BaCaZrTiO6 in F-43m; DFT-PBEsol (remark: doubtful: the cell and its end members may not have kept one structure); enthalpy of mixing ΔH_mix from the Fm-3m end members Ba2ZrTiO6 and Ca2ZrTiO6: 9.358 meV/atom